Calculated properties

SCAN run on GaPtNb [#216] finished: electron effective mass = 0.17 m_e
rVV10 run on ordered WS1.5Te0.5 [#156], +2% [11-20] uniaxial strain finished: lowest optical phonon at the zone centre (negative if imaginary) = 22.46 cm⁻¹
PBEsol run on Au2ScLuO6 [#10], +1.5% (100) biaxial strain finished: energy relative to the unstrained cell = 6.310 meV/atom, mean in-plane stress, positive in tension = 4.994 GPa
r2SCAN run on ordered GaP0.25Sb0.75 [#8], -0.8% (001) biaxial strain (remark: without LO-TO splitting) finished: highest zone-center phonon = 325 cm-1